PBEsol run on Sc3AsS (Pnma, #62) finished: elastic shear modulus = 64 GPa, modulus of elasticity = 158 GPa
r²SCAN+rVV10 run on CuHg2AlSe4 (I-4, #82) finished: elastic shear modulus = 20 GPa, modulus of elasticity = 54 GPa
r2SCAN run on monoclinic Ag3VO4 finished: elastic shear modulus = 13 GPa, modulus of elasticity = 37 GPa
r2SCAN run on Hf3Sb (I-4) finished: elastic shear modulus = 57 GPa, modulus of elasticity = 147 GPa
r2SCAN run on WGa26As27 (F-43m, #216) finished: elastic shear modulus = 44 GPa, modulus of elasticity = 109 GPa
r²SCAN+rVV10 run on ScWOs (Cmcm, #63) finished: elastic shear modulus = 76 GPa, modulus of elasticity = 204 GPa
r2SCAN run on monoclinic SrNb2O6 finished: elastic shear modulus = 62 GPa, modulus of elasticity = 159 GPa
r²SCAN+rVV10 run on Cs2In7Sb (P4mm, #99) finished: elastic shear modulus = 16 GPa, modulus of elasticity = 41 GPa
r²SCAN+rVV10 run on vacancy-ordered double perovskite Rb2PdBr6 finished: elastic shear modulus = 10 GPa, modulus of elasticity = 25 GPa
PBEsol run on Ti3AlC2 MAX phase finished: elastic shear modulus = 135 GPa, modulus of elasticity = 319 GPa [expt.: shear modulus 124 GPa, Young's modulus 304 GPa (polycrystal, fine-grained)]
r2SCAN run on Ti2Ge (P-62m, #189) finished: elastic shear modulus = 81 GPa, modulus of elasticity = 205 GPa
r2SCAN run on ErPt2Si2 (P4/nmm) finished: elastic shear modulus = 31 GPa, modulus of elasticity = 87 GPa